r2SCAN run on CuAg5 in P4/mmm, neutral Ag vacancy (VAg) (site 3 of 3), 24-atom cell, Cu-rich finished: formation enthalpy = 0.98 eV
rVV10 run on GaCa5Ge2 in I4/mcm, neutral Ga vacancy (VGa), 32-atom cell, from the pure elements (remark: doubtful: it includes the strain energy of another functional's geometry) finished: formation enthalpy = 1.33 eV
HSE06 run on Al11Hf5 in P4mm, neutral interstitial H atom (H_{i}), 32-atom cell, Hf-rich (remark: doubtful: it includes the strain energy of another functional's geometry) finished: formation enthalpy = 0.21 eV
PBEsol run on GaZn3Sr4 in Pmm2, neutral Sr vacancy (VSr) (next to 4 Ga and 3 Zn), 32-atom cell, from the pure elements finished: formation enthalpy = 1.91 eV
PBEsol run on In6P2AsSb3 in Pmm2, neutral P vacancy (site 1 of 2), 24-atom cell, from the pure elements finished: formation enthalpy = 1.81 eV
HSE06 run on Sn2Ti6O in P-3m1, neutral Ti vacancy (VTi), 27-atom cell, from the pure elements (remark: doubtful: it includes the strain energy of another functional's geometry) finished: formation enthalpy = 1.60 eV
r2SCAN run on Mo2C in Pnnm, neutral Mo vacancy (VMo), 24-atom cell, Mo-rich finished: formation enthalpy = 2.59 eV
r2SCAN+D3(BJ)-ATM run on Y2Pd3RhGe4 in P-4m2, neutral Pd-on-Ge antisite (site 2 of 3), 40-atom cell, from the pure elements finished: formation enthalpy = -0.26 eV
TM run on VTaO5 in Pmc21, neutral O vacancy (Vac_{O}) (site 2 of 5), 28-atom cell, from the pure elements (remark: doubtful: it includes the strain energy of another functional's geometry) finished: formation enthalpy = 5.23 eV
PET-OMAD-S (machine-learned potential) run on ordered W1.5Mo1.5Pt in P-4m2, neutral Pt vacancy (VPt) (next to 8 Mo and 4 W), 32-atom cell, from the pure elements finished: formation enthalpy = 4.10 eV
SevenNet-l3i5 (machine-learned potential) run on TlIO4 in I41/a, neutral Tl vacancy, 24-atom cell, from the pure elements finished: formation enthalpy = 3.23 eV
PBEsol run on Sc5Fe2Cu in Fmmm, neutral Fe vacancy, 32-atom cell, from the pure elements (remark: doubtful: the cells may be in different spin or electronic states, so their differences needn't come from the stated change) finished: formation enthalpy = 0.50 eV
PBEsol run on GaIn7P7Sb in Cm, neutral interstitial P (P_{i}), 32-atom cell, from the pure elements finished: formation enthalpy = 2.20 eV
HSE06 run on Au3NiKC6N6 in P312, neutral N antisite on the C site (NC), 34-atom cell, from the pure elements (remark: doubtful: it includes the strain energy of another functional's geometry) finished: formation enthalpy = 1.07 eV
r2SCAN run on BaLaPt8B2 in P6/mmm, neutral B-on-Pt antisite (6-fold site), 36-atom cell, from the pure elements finished: formation enthalpy = 1.79 eV
vdW-DF-cx run on Cr3MoV4 in Pmmm, neutral Cr antisite on the Mo site (Cr_{Mo}), 32-atom cell, from the pure elements (remark: doubtful: it includes the strain energy of another functional's geometry) finished: formation enthalpy = 0.09 eV
PBEsol run on Al5In2As4Sb3 in Cm, neutral As antisite on the Al site (AsAl) (site 4 of 5), 42-atom cell, from the pure elements finished: formation enthalpy = 1.74 eV
HSE06 run on TaK7As4 in Pmn21, neutral As vacancy (VAs) (8-fold site), 24-atom cell, from the pure elements finished: formation enthalpy = 3.47 eV
r2SCAN run on Zn3Pd2Sc3 in P-62m, neutral interstitial Zn (Zn_{i}), 24-atom cell, from the pure elements finished: formation enthalpy = -0.71 eV
SevenNet-l3i5 (machine-learned potential) run on IrRuSrO6 in P312, neutral interstitial F atom (F_{i}), 27-atom cell, from the pure elements finished: formation enthalpy = -1.06 eV
r2SCAN run on Rh3S8 in R-3, neutral S vacancy (3-fold site), 33-atom cell, Rh-rich finished: formation enthalpy = 0.96 eV
rVV10 run on Pt3Nb2S6Se4 in P3m1, neutral S vacancy (VS) (site 1 of 6), 45-atom cell, from the pure elements finished: formation enthalpy = 1.97 eV
r2SCAN run on SrCuP in P-6m2, neutral P vacancy, 24-atom cell, from the pure elements finished: formation enthalpy = 3.77 eV
HSE06 run on MgAu5Ag2 in C2/m, neutral Ag-on-Mg antisite, 32-atom cell, from the pure elements (remark: doubtful: it includes the strain energy of another functional's geometry) finished: formation enthalpy = 1.45 eV